CuP3Si2 (Cc, no. 9) by DFT (r2SCAN) (remark: without LO-TO splitting) => maximum zone-center phonon frequency (no LO-TO splitting) 519 1/cm
CuO2Pd (P42/mmc, no. 131), temperature: 300 by Boltzmann equation in PET-OMat, on a structure that the potential relaxed and DFT didn't => relative weight of the Wigner coherence term in κ_lat at 300 K (BTE with an ML interatomic potential) 2.00 %, fraction of the scattering of heat-carrying phonons arising from four-phonon (4ph) processes at 300 K in a Boltzmann transport calculation with a machine learning interatomic potential (MLIP) 10.5 %, phonon mean free path at 50% cumulative lattice thermal conductivity at 300 K (BTE, machine-learning potential) 101.5 nm, κ_ph(300 K) along a from Boltzmann transport with a machine-learned force field 28.31 W/m-K, BTE-calculated LTC along the b axis at 300 K using a machine-learning force field (MLFF) 28.31 W/m-K, κ_L along c at 300 K (MLIP-BTE) 33.47 W/m-K
InNa3Pt (P-6m2, no. 187) by DFT (r2SCAN) => magnetic moment per atom 0.00 μB/atom
NdRhSe (P63/mmc, no. 194) by DFT (r2SCAN) (remark: 4f levels left out) => theoretical band gap E_g 0.00 eV
GaNaP2Sn (P63mc, no. 186) by r²SCAN+rVV10 => magnetic moment per atom 0.00 μB/atom
Fe3Mn4 (P6/mmm, no. 191) by DFT (r2SCAN) => magnetic moment per atom 1.03 μB/atom
CrSbSe4 (C2/m) by r²SCAN+rVV10 => volumetric mass density 5.65 g cm⁻³, energy above the lowest-energy combination of other phases 20 meV atom⁻¹, cohesive energy E_c 3.35 eV/atom, D(E_F) 0.20 per eV per atom
O8Sb3Ta (P-1, no. 2), (100) surface by r²SCAN+rVV10 => specific surface energy 0.73 J m⁻²
Ag2Se4SiSr (I-42m, no. 121) by r²SCAN with the gap of HSE06, with independent particles => k (film, λ = 248 nm) 1.39, optical constant n of the film at a wavelength of 248 nm 2.78
La2Mg2Y (I4/mmm, no. 139) by DFT (PBEsol) => magnetic moment per atom 0.00 μB/atom
Mo2Si5 (I4/mmm, no. 139) by DFT (PBEsol) => modulus of rigidity 47 GPa, elastic modulus 132 GPa
Al2BaO4 (P-31m, no. 162), (0001) surface by DFT (r2SCAN) => specific surface energy 0.87 J m⁻²